Calculated properties

With PBEsol, we obtain for CaBe2Ge2-type Pd<sub>2</sub>Sb<sub>2</sub>Sr (r2SCAN structure) a ρ₀λ product along a (constant mean free path approximation) of 14.7 ×10⁻¹⁶ Ω m², a ρ₀λ product along c (constant mean free path approximation) of 40.4 ×10⁻¹⁶ Ω m² and a ρλ product (constant mean free path, from the direction-averaged conductivity) of 18.7 ×10⁻¹⁶ Ω m².
Calculations on a platinum-for-gallium substitution (Pt<sub>Ga</sub>) in corundum-type Ga<sub>2</sub>O<sub>3</sub> with HSE06 (remark: this charge state isn't settled) yield a shortest Pt–O separation, defect charge +3 of 1.89 angstrom, a displacement of Pt from the lattice site in charge state +3 of 0.18 angstrom, a shortest Pt–O separation, defect charge +2 of 1.90 angstrom, a displacement of Pt from the lattice site in charge state +2 of 0.15 angstrom, a shortest Pt–O separation, defect charge +1 of 1.99 angstrom and a displacement of Pt from the lattice site in charge state +1 of 0.13 angstrom.
With LAK on r2SCAN geometries, we obtain for a Zn atom (neighbours O at 2.00, 2.04, 2.09, 2.11 and 2.37 Å; H at 1.74 Å; nearest metal Zn at 2.78 Å; 1.74 Å from the defect) at interstitial H (charge 0; as H on metal; nearest metals Zn at 1.7 Å, Zn at 1.8 Å, Zn at 2.8 Å, Zn at 2.9 Å and In at 2.9 Å) in In-Zn-O in the amorphous phase (In:Zn at. ratio 1:3) (remark: a learned potential made the glass; the structure isn't a minimum in HSE06; the isotropic part lacks core polarization; this form is never the stable one in HSE06) a ⁶⁷Zn isotropic hyperfine parameter A<sub>iso</sub> of -44.1 MHz, a ⁶⁷Zn hyperfine coupling A<sub>xx</sub> (smallest-magnitude principal value) of -27.9 MHz, a principal ⁶⁷Zn HFCC (middle in magnitude) of -43.7 MHz and a principal ⁶⁷Zn HFCC (largest in magnitude) of -60.5 MHz.
Calculations on cleavage fracture on a (111) plane decorated with Ga_Al substitutional defects in Al (#225) (3.63 Ga per nm² or 1 per 4 primitive cells of the plane, neutral cell, cut between atomic planes 2.30 Å apart) with PBEsol on rescaled r2SCAN geometries (remark: not checked against measurements) yield a relaxed work of separation W<sub>sep</sub> (both surfaces combined) of 1.838 J/m².
With RPBE ΔSCF on r2SCAN+rVV10 geometries, we obtain for an S atom (bonded to 2 O, and to 2 Rh of the surface) of intact adsorbed SO2 on clean Rh(111) (coverage 1.01 per nm²) (remark: not checked against measurements) a sulfur 2p3/2 core-electron binding energy shift (ΔCEBE) from S bonded to 2 O in gaseous SO<sub>2</sub>, after addition of the work function of the surface without adsorbate of -4.53 eV.
With ωB97M-V/SMD//B3LYP-D4 with no outer waters, we obtain for the aqueous conversion of [Ba(C4H4O6)(H2O)7] (distorted bicapped square antiprismatic, singlet, ligand bound by 2 alcohol OH and 1 carboxyl O, protonated at coordinated alcohol O ×2) to [Ba(C4H4O6)(H2O)6] (capped square antiprismatic, singlet, ligand bound by 2 alcohol OH and 1 carboxyl O, protonated at coordinated alcohol O ×2) (balanced by liquid water; ligand, in any protonation state: L-tartrate) (remark: not checked against measurements) a ΔG° at 25 °C of -10.3 kJ/mol.
With transition-state theory on rev-vdW-DF2//r2SCAN+rVV10, we obtain for the reaction N-H* + MoO2Cl2 → N-MoO2Cl* + HCl at a full inhibitor layer of benzenethiol (bound by PhSH + NH2* → C6H5S* + NH3; 3.4 per nm²), less one molecule per cell, on amorphous Si3N4 with 4.3 NH2 and 4.3 NH per nm² (1.16 nm² cell, gas at 10 Pa) (remark: not checked against measurements; its edge-sharing tetrahedra may be unusually reactive; one patch of a glass that a learned potential made; other bonds change too; the slab has a lower form; with estimated vibrations) a log10 of the site-normalized net reaction rate in s⁻¹ at 250 °C, with competing channels neglected of -3.4, a log10 of the site-normalized net reaction rate in s⁻¹ at 400 °C, with competing channels neglected of -2.7 and a log10 of the site-normalized net reaction rate in s⁻¹ at 550 °C, with competing channels neglected of -2.2.
Calculations on gaseous Cu(acac)(SMe2) (name: (acetylacetonato)(dimethyl sulfide)copper) with ωB97M-V//ωB97X-D3(BJ) yield a Cu 3d contribution to the orbital from which the electron is removed in vertical ionisation of 55 %, an O 2p contribution to the orbital from which the electron is removed in vertical ionisation of 33 %, a C 2p contribution to the orbital from which the electron is removed in vertical ionisation of 6 % and an rms radius of the hole orbital for vertical ionization of 1.7 angstrom.